Simulation summary

| formula | symmetry | system | functional | resistivity from phonons at 300 K (in the basal plane) [μΩ cm] | resistivity from phonons at 300 K (along c) [μΩ cm] | electron-phonon coupling constant λ | electrons' mean free path at 300 K [nm] | lab value |
|---|---|---|---|---|---|---|---|---|
| SnZrHfC | #186 | - | r²SCAN | 14.20 | 29.02 | 0.362 | 9.047 | - |
| fluorite-type cobalt disilicide | #225 | uniaxial strain ε = -2% along [111] | PBEsol | 9.120 | 8.979 | 0.383 | 10.80 | unstrained CoSi2 (fluorite, Fm-3m): resistivity 15 μΩ cm (298 K, approximate) |
| Pd$_2$CaPSb | #107 | - | r²SCAN | 35.82 | 17.81 | 0.521 | 5.996 | - |
| Al$_2$CuV | #123 | constrained to the VPtAl$_2$ lattice | PBEsol | 12.57 | 9.813 | 0.142 | 15.87 | - |
| Al$_4$InTi$_5$ | #123 | - | r²SCAN | 14.85 | 65.85 | 0.370 | 6.098 | - |
| ZnRh3 | P-6m2 | - | PBEsol | 11.60 | 21.74 | 0.347 | 4.955 | - |
| HfZrNbN3 | P-6m2 | - | r²SCAN | 103.1 | 32.78 | 0.724 | 2.856 | - |
| Ru$_3$HfTaTi | #156 | constrained to the TiTaNbRu$_3$ lattice | PBEsol | 20.70 | 17.19 | 0.384 | 10.34 | - |
| Pd3Te2 | R32 | - | PBEsol | 15.75 | 16.26 | 0.182 | 14.53 | - |
| Ru$_3$LaB$_2$ | #191 | - | PBEsol | 38.36 | 23.05 | 0.595 | 3.721 | - |
| LaPd2Al3 | P6/mmm | - | r²SCAN | 16.38 | 14.28 | 0.432 | 9.086 | - |
| AlAgZr$_2$ | #139 | constrained to the Zr$_2$ZnAl lattice | PBEsol | 18.32 | 37.35 | 0.484 | 4.795 | - |
| NiRu$_3$Y$_2$ | #166 | - | PBEsol | 25.75 | 116.1 | 0.407 | 6.420 | - |
| CuAuTiHf | #99 | - | r²SCAN | 16.55 | 30.02 | 0.293 | 7.048 | - |
| Ni$_3$Ta | #194 | - | PBEsol | 28.69 | 30.86 | 0.338 | 7.588 | - |
| HfPtNiGa | P-6m2 | - | r²SCAN | 18.18 | 57.52 | 0.391 | 6.689 | - |